DFT results

L12 VIr₃, (110) surface plane, outermost layer half a layer of Ir, subsurface VIr | r²SCAN | vacuum work function 4.61 eV
Zr2Fe3Si (P63/mmc), (0001) surface, ending in Si over Zr | r²SCAN | vacuum work function 4.24 eV
FeB4 (Pnnm), (101) surface, ending in B over B and Fe | r²SCAN | vacuum work function 4.83 eV
intermetallic La₂Mg₄CoCu (Amm2, no. 38), (001) surface plane, outermost layer 2 Mg, subsurface Cu | r²SCAN | vacuum work function 3.03 eV
MgZnSi₂P₄ (I-4, no. 82), (101) surface plane, outermost layer half a layer of P, subsurface Mg | r²SCAN | vacuum work function 3.83 eV
intermetallic Ni₂MnGa (I4/mmm, no. 139), (001) surface plane, outermost layer 2 Ni, subsurface MnGa | r²SCAN | vacuum work function 4.46 eV
YAg2Si2 (I4/mmm), (001) surface, ending in half a plane of Ag over Si | r²SCAN | vacuum work function 3.58 eV
intermetallic ScTi₂Ga₄ (I4/mmm, no. 139), (101) surface plane, outermost layer 2 Ga, subsurface Ti | r²SCAN | vacuum work function 4.52 eV